trigonal MoS2Se2Ta [P3m1], Bi_Se (next to 3 Mo), sublattice concentration 1/8 by r2SCAN (remark: doubtful: it includes the strain energy of another functional's geometry) -> substitution energy 2.21 eV
LaPd2Ge2 [I4/mmm], Zr substituting for La, 1 in 5 by MACE-MPA-0 (machine-learned potential) -> substitution energy 1.67 eV
beta-Ge3N4 [P63/m], Al substituting for Ge, 1 in 12 by PBE -> substitution energy -1.34 eV
trigonal AlIn2N3 [P3m1], C_N (site 6 of 6), sublattice concentration 1/18 by PBEsol+D3(BJ) (remark: doubtful: it includes the strain energy of another functional's geometry) -> substitution energy 4.15 eV
WMo3Se6Te2 [P3m1], Bi substituting for Te (site 1 of 2), 1 in 6 by MACE-MPA-0+D3(BJ) (machine-learned potential) -> substitution energy 0.86 eV
cubic As4Ge3 [I-43d], Al_Ge, sublattice concentration 1/12 by r2SCAN -> substitution energy -0.55 eV
trigonal Mo2S3Se [P3m1], Cl_S (site 3 of 3), sublattice concentration 1/12 by PET-OMat-S+D3(BJ) (machine-learned potential) -> substitution energy 0.50 eV
tetragonal BiNbO8Si2 [I-4m2], P_O (2-fold site), sublattice concentration 1/24 by PBEsol -> substitution energy 6.51 eV
trigonal CNb2 [P-3m1], B_C, sublattice concentration 1/9 by PBE -> substitution energy 0.69 eV
trigonal CdS2TeZn2 [P3m1], Sb_S (site 1 of 4), sublattice concentration 1/12 by PBE+D4 (remark: doubtful: it includes the strain energy of another functional's geometry) -> substitution energy 2.26 eV
SnSi7 [P-43m], Ga substituting for Sn, 1 in 4 by PBE -> substitution energy -0.12 eV
Ti2NbN3 [I4/mmm], W substituting for Nb, 1 in 5 by LDA (remark: doubtful: it includes the strain energy of another functional's geometry) -> substitution energy 2.06 eV
trigonal SSeTe2W2 [P3m1], Cl_Te (site 1 of 2), sublattice concentration 1/8 by LDA (remark: doubtful: it includes the strain energy of another functional's geometry) -> substitution energy -0.46 eV
orthorhombic MoSi2 [Fmmm], vanadium at the Mo position, 1-in-9 doping, with +0.75% equibiaxial strain parallel to (110) by LDA (remark: doubtful: it includes the strain energy of another functional's geometry) -> substitution energy 0.34 eV
chalcopyrite AgGaTe2, Pb_Ag, sublattice concentration 1/8 by MACE-MPA-0+D3(BJ) (machine-learned potential) -> substitution energy 0.70 eV
monoclinic Ge3Si2Sn [P2], Al_Si (site 1 of 3), sublattice concentration 1/8 by PW91 (remark: doubtful: it includes the strain energy of another functional's geometry) -> substitution energy -0.06 eV
cubic PdSi [P2_13], Sn_Si, sublattice concentration 1/16 by r2SCAN+rVV10 (remark: doubtful: it includes the strain energy of another functional's geometry) -> substitution energy 0.16 eV
trigonal AlAsInSb [P3m1], Pb_In, sublattice concentration 1/9 by PBE (remark: doubtful: it includes the strain energy of another functional's geometry) -> substitution energy 0.90 eV
alpha-AgGaO2, N_O, sublattice concentration 1/14 by r2SCAN+rVV10 (remark: doubtful: it includes the strain energy of another functional's geometry) -> substitution energy 4.50 eV
MnCr2S4 [I41/amd], Al substituting for Mn, 1 in 4 by MACE-MPA-0 (machine-learned potential) -> substitution energy -0.97 eV
Ge3SiC [R3m], Sb substituting for Si (site 1 of 2), 1 in 8 by vdW-DF-C09 (remark: doubtful: it includes the strain energy of another functional's geometry) -> substitution energy 1.37 eV
orthorhombic N2NbV [Pmm2], Cr_V, sublattice concentration 1/8 by PBE (remark: doubtful) -> substitution energy 1.34 eV
tetragonal Ru2Si2Y [I4/mmm], Ge_Si, sublattice concentration 1/10 by PBEsol -> substitution energy 0.64 eV
δ-AuSn [P6_3/mmc], Sb_Sn, sublattice concentration 1/16 by PBEsol (remark: doubtful: it includes the strain energy of another functional's geometry) -> substitution energy 0.33 eV
trigonal CdTe2Zn [P3m1], Mn_Zn, sublattice concentration 1/9 by SevenNet-0+D3(BJ) (machine-learned potential) -> substitution energy 0.57 eV
orthorhombic MoS8VW2 [Pmm2], Re_W (site 1 of 2), sublattice concentration 1/4 by LAK (remark: doubtful: it includes the strain energy of another functional's geometry) -> substitution energy 1.29 eV
GeSn7 [P-43m], In substituting for Ge, 1 in 4 by PBEsol (remark: doubtful: it includes the strain energy of another functional's geometry) -> substitution energy -0.13 eV
monoclinic Ge2Pt3Zn3 [Pm], Al_Zn (next to 5 Pt and 1 Zn), sublattice concentration 1/12 by MACE-MPA-0 (machine-learned potential) -> substitution energy -0.87 eV
cubic Cu2Na [Fd-3m], Zr_Na, sublattice concentration 1/8 by PBEsol -> substitution energy -0.42 eV
rhombohedral Pb2S3SeSn2 [R3m], As_S (next to 6 Sn), sublattice concentration 1/12 by MACE-MPA-0 (machine-learned potential) -> substitution energy 0.95 eV
CuBiOTe [P4/nmm], F substituting for O, 1 in 8 by PBE -> substitution energy -0.16 eV
Ge11Si3 [P1], In substituting for Ge (site 6 of 11), 1 in 22 by PBE (remark: doubtful: it includes the strain energy of another functional's geometry) -> substitution energy 0.59 eV